Calculated properties

HfZrO4 (space group Pc, no. 7), N-Sc pair (N_O–Sc_Hf), polar orthorhombic phase, Hf and Zr in alternate (001) planes, charge +2, at a 3-fold site of O, C1 symmetry, local vibrational mode: the only one
functional: r2SCAN meta-GGA
remark: its lab check passed, but had no case like this
ω_harm: 932 cm⁻¹
harmonic vibrational frequency with the defect's ¹⁴N replaced by ¹⁵N: 912 cm⁻¹

amorphous indium gallium zinc oxide with an atomic ratio of In:Ga:Zn = 2:1:1, In atom (bonded to 6 O at 2.10 to 2.36 Å), defect-free, melt-quenched sample 8
functional: HSE06 on r2SCAN geometries
remark: such values missed their lab check, which had only other elements; a learned potential made the glass
¹¹⁵In NMR quadrupolar coupling parameter C_Q: 139 MHz

RuO2 on Al/Ru-terminated RuAl(110)
functional: detailed balance with unit sticking on RPBE//rev-vdW-DF2
remark: the same calculation in rev-vdW-DF2 missed its lab check on binding energies
lg(k_des/s⁻¹) at T = 200 °C: -20.8
lg(k_des/s⁻¹) at T = 300 °C: -14.0
lg(k_des/s⁻¹) at T = 400 °C: -9.3

tin at a coherent Σ3 (111)[1-10] twin boundary in face-centered cubic rhodium, 1.33 solute atoms/nm²
functional: DFT (PBEsol)
remark: the same calculation in r2SCAN missed its lab check; the solute's site lies off the boundary plane
impurity segregation energy at its preferred segregation site, relative to its preferred site in bulk rhodium (negative if bound): -0.04 eV